optB86b-vdW on r²SCAN geometries predicts that vacancy-mediated potassium diffusion in cubic ruthenium monoaluminide [#221] (substitutional on the Al site, paired with V_Al) (remark: not checked against measurements; a structure wasn't relaxed in its final electronic state; a lower path may be missing; activation energies built on it missed their lab check) has a 3D migration barrier of 3.25 eV and a peak energy of the highest impurity–vacancy exchange step, measured from the most strongly bound impurity–vacancy pair of 3.25 eV.
r2SCAN gives a phosphorus-for-oxygen substitution in wurtzite zinc(II) oxide (M_tot = 0 μ_B at q = +7, M_tot = 1 μ_B at q = +6) (remark: it has rearranged away from the named sites; the same atoms are lower as another defect; an unsure charge correction; one charge would lose its carrier to a band; such values missed their lab check) a relaxation energy in charge state +7, from the equilibrium geometry of charge state +6 of 1.10 eV.
rev-vdW-DF2//r²SCAN+rVV10 predicts that the reaction HCl(g) → HCl(surface, split or whole) on pristine Cu₂O(111) after adsorption of 9.7 HCl/nm² (1.24 nm² surface cell) (remark: not checked against measurements; a rebuilt layer, which a real surface needn't reach) has a mean energy of reaction for building up this coverage from zero of -1.28 eV and a mean differential reaction energy over the coverage step from 7.3 per nm² to this coverage of -0.94 eV.
RPBE on rescaled PBEsol geometries gives adsorbed B* on the (100) facet of cubic copper [#225] (bulk-terminated (9 1̄ 1) vicinal surface with [011] steps and 11.4 Å wide terraces, B in a step site with 7.6 Å of step per B, coordinated to 2 Cu of the step edge, 2 Cu of the terrace and 1 Cu beneath the surface) (remark: not checked against measurements) an energy relative to the most stable terrace site of 0.08 eV.
r2SCAN predicts that an O atom (bonded to 3 In; 2.48 Å from the defect) at an O vacancy (charge +2; the missing O was bonded to 3 In and 1 Zn; nearest metals In at 2.5 Å, In at 2.6 Å, Zn at 2.7 Å, In at 2.9 Å and In at 3.4 Å) in amorphous In-Ga-Zn-O (In:Ga:Zn = 3:1:1) (remark: not checked against measurements; a learned potential made the glass; without the cell's charged background, about 0.2 eV higher per unit of positive charge; with the core hole its sign may differ) has an O 1s binding energy shift in the initial-state approximation, relative to the O mean in the pristine film of 0.18 eV and an initial-state O 1s core-level shift (CLS) from the same atom's binding energy in the pristine structure of 0.31 eV.
HSE06 on r²SCAN geometries gives an In atom (bonded to 5 O; 3.03 Å from the defect) at an O vacancy (charge +2; the missing O was bonded to 3 In; nearest metals In at 2.3 Å, In at 2.3 Å, In at 2.6 Å, In at 3.0 Å and In at 3.5 Å) in non-crystalline In₂O₃ (remark: such values missed their lab check, which had only other elements; a learned potential made the glass; includes a lasting rearrangement of the glass) a ¹¹⁵In nuclear quadrupole coupling constant (C_Q) of 209 MHz.
r2SCAN gives an O atom (bonded to 1 In, 2 Ga and 1 Zn; 2.51 Å from the defect) at an O vacancy holding one H (charge -1; as H on metal; the missing O was bonded to 2 In, 1 Ga and 1 Zn; nearest metals In at 1.7 Å, Zn at 2.2 Å, Ga at 2.3 Å, In at 3.1 Å and Ga at 3.4 Å) in amorphous In-Ga-Zn-O (In:Ga:Zn = 2:3:1) (remark: not checked against measurements; a learned potential made the glass; it may ionize in a larger cell; metals trap two of the electrons, and in HSE06 such forms are almost never as stable as charge +1; without the cell's charged background, about 0.2 eV higher per unit of positive charge; with the core hole its sign may differ) an O 1s binding energy shift in the initial-state approximation, relative to the O mean in the pristine film of -0.28 eV and an initial-state O 1s core-level shift (CLS) from the same atom's binding energy in the pristine structure of -0.29 eV.
DD-r²SCAN predicts that the hydrogen-carbon pair (Hᵢ–C_{O}) in beta-gallia (on O bonded to 3 Ga at 1.91 Å on average, magnetization 0 μB per cell at charge +3 and 1 μB per cell at charge +2, not the lowest-energy form at charge +3) (remark: it has rearranged away from the named sites; one charge is never the lowest (negative U); such values missed their lab check) has a relaxation energy in charge state +3, from the equilibrium geometry of charge state +2 of 1.72 eV, a S (q = +3, from the q = +2 geometry) of 47, a ħω_eff, charge state q = +3, along the +3/+2 configuration coordinate of 33 meV, a relaxation energy in charge state +2, from the equilibrium geometry of charge state +3 of 1.57 eV, a S (q = +2, from the q = +3 geometry) of 45 and a ħω_eff, charge state q = +2, along the +3/+2 configuration coordinate of 31 meV.
r2SCAN predicts that an O atom (bonded to 4 In; 3.97 Å from the defect) at interstitial H (charge -1; as H on metal; nearest metals In at 1.8 Å, Zn at 2.2 Å, In at 2.8 Å, In at 3.2 Å and In at 3.2 Å) in amorphous In-Ga-Zn oxide (In:Ga:Zn = 10:1:1) (remark: not checked against measurements; a learned potential made the glass; usually not the lowest form at this charge; includes a lasting rearrangement of the glass; without the cell's charged background, about 0.2 eV higher per unit of positive charge; with the core hole its sign may differ) has an O 1s binding energy shift in the initial-state approximation, relative to the O mean in the pristine film of -0.22 eV and an initial-state O 1s core-level shift (CLS) from the same atom's binding energy in the pristine structure of -0.09 eV.
HSE06 on r²SCAN geometries gives an O atom (bonded to 3 Zn; 3.07 Å from the defect) at interstitial H (charge -1; as H on metal; nearest metals Zn at 1.7 Å, Zn at 1.8 Å, Zn at 2.7 Å, Zn at 3.0 Å and Zn at 3.3 Å) in amorphous Ga-Zn oxide (Ga:Zn = 1:2) (remark: such values missed their lab check; a learned potential made the glass; usually not the lowest form at this charge; includes a lasting rearrangement of the glass) a ¹⁷O QCC (C_Q) of 5.25 MHz.
r2SCAN predicts that an In atom (neighbours O at 2.09, 2.09, 2.15, 2.15 and 2.25 Å; nearest metal Ga at 2.88 Å; 4.61 Å from the defect) at an O vacancy holding one H (charge 0; as H on metal; the missing O was bonded to 2 In and 2 Zn; nearest metals Zn at 1.8 Å, Zn at 2.0 Å, Ga at 3.3 Å, In at 3.3 Å and In at 3.4 Å) in a-InGaZnO₄ at a low density of 5.24 g/cm³ (remark: a learned potential made the glass; it may ionize in a larger cell; this form is never the stable one in HSE06) has a s-orbital spin population in the atom's PAW sphere of 0.004 electrons, a p component of the local spin magnetization in the PAW sphere of 0.000 electrons and a spin-up minus spin-down d occupation in the atom's PAW sphere of 0.002 electrons.
r²SCAN+rVV10 gives a C atom (in C4H10AlO; bonded to H, O and 2 C) of the adsorbed product of the step N-H* + AlMe2(OiPr) → N-AlMe(OiPr)* + CH4 on TiN(111), with a full layer of NH in the places of the next N (coverage 1.08 per nm²) (remark: an idealized termination; the product may have lower forms) a d(C–H) of 1.10 Å, a d(C–O) of 1.41 Å, a d(C–C) of 1.52 Å and a Δz above the uppermost heavy atom of the adsorbate-free surface of 3.6 Å.